DFT results

r2SCAN+rVV10 run on C6H6ClO2PSn [P-1, #2] finished: number of electrons in occupied 2p states per C atom = 2.9, VBM-referenced center of mass of the occupied C 2p partial DOS = -4.23 eV, number of electrons in occupied 3p states per P atom = 1.7, VBM-referenced center of mass of the occupied P 3p partial DOS = -5.75 eV, number of electrons in occupied 2p states per O atom = 5.0, VBM-referenced center of mass of the occupied O 2p partial DOS = -3.39 eV
r²SCAN run on C14 Laves phase Re2Tm finished: number of electrons in occupied 5d states per Tm atom = 2.2, occupied Tm 5d band centre relative to E_F = -2.39 eV, number of electrons in occupied 5d states per Re atom = 5.9, occupied Re 5d band centre relative to E_F = -2.84 eV
r²SCAN run on CaLaAl3O7 (calcium lanthanum aluminum oxide) [P2_1, #4] finished: number of electrons in occupied 5d states per La atom = 1.1, VBM-referenced center of mass of the occupied La 5d partial DOS = -2.12 eV, number of electrons in occupied 4f states per La atom = 0.2, VBM-referenced center of mass of the occupied La 4f partial DOS = -1.29 eV, number of electrons in occupied 3p states per Al atom = 0.7, VBM-referenced center of mass of the occupied Al 3p partial DOS = -2.83 eV
r²SCAN run on Cu2GeK2S4 [P2/c, #13] finished: number of electrons in occupied 4p states per Ge atom = 2.2, number of electrons in occupied 3p states per S atom = 4.9, VBM-referenced center of mass of the occupied S 3p partial DOS = -3.38 eV
r²SCAN run on B3Ba4N6Sr [Im-3m, #229] finished: number of electrons in occupied 5p states per Ba atom = 5.7, occupied Ba 5p band centre relative to E_F = -14.86 eV, number of electrons in occupied 2p states per B atom = 1.5, occupied B 2p band centre relative to E_F = -5.87 eV, number of electrons in occupied 2p states per N atom = 4.4, occupied N 2p band centre relative to E_F = -5.23 eV
r²SCAN run on Ba6Rh2PdAg [R3] finished: number of electrons in occupied 5p states per Ba atom = 6.0, occupied Ba 5p band centre relative to E_F = -13.94 eV, number of electrons in occupied 4d states per Rh atom = 9.1, occupied Rh 4d band centre relative to E_F = -1.60 eV, number of electrons in occupied 4d states per Pd atom = 9.7, occupied Pd 4d band centre relative to E_F = -2.73 eV
r²SCAN run on Zr2AlSi2 [Immm] finished: number of electrons in occupied 4d states per Zr atom = 3.3, occupied Zr 4d band centre relative to E_F = -2.60 eV, number of electrons in occupied 3p states per Al atom = 2.2, occupied Al 3p band centre relative to E_F = -4.49 eV, number of electrons in occupied 3p states per Si atom = 2.9, occupied Si 3p band centre relative to E_F = -4.07 eV
r²SCAN run on intermetallic NiZn8Ga2 [C2/m, #12] finished: number of electrons in occupied 3d states per Ni atom = 9.1, occupied Ni 3d band centre relative to E_F = -1.85 eV, number of electrons in occupied 3d states per Zn atom = 10, occupied Zn 3d band centre relative to E_F = -7.81 eV, number of electrons in occupied 4s states per Ga atom = 1.7, occupied Ga 4s band centre relative to E_F = -6.58 eV